Simulation summary

crystal & symmetry & system & method & remark & result \\
\hline
CaClI & C2/m & +3% uniaxial strain along [001], other dimensions held & HSE06+D3 & without LO-TO splitting & top zone-centre optical mode 232 cm^-1 \\
Li₂InAlSe₂S₂ & C2 & - & r2SCAN & - & density 3.420 g cm⁻³; nearest-neighbor distance averaged over all atoms 2.374 Å; unit cell dimension a 8.173 Å; cell parameter along the b axis 10.96 Å; cell length c 5.728 Å; lattice parameter β (conventional cell) 134.4 degrees \\